Simulation summary

PW91 gives N substituting for O in alpha-quartz GeO2 [P3221] (16.7% N) a calculated widest gap in the density of states around EF of 1.604 eV. Measurements on undoped GeO2 (hexagonal, quartz type, P3121) find a band gap of 6.6 eV.

PET-OMat-S+D3(BJ) (machine-learned potential) predicts that Sr substituting for K (20-fold site) in K3NaS2O8 [P-3m1] (1 in 9) has a substitution energy E_sub of -1.50 eV.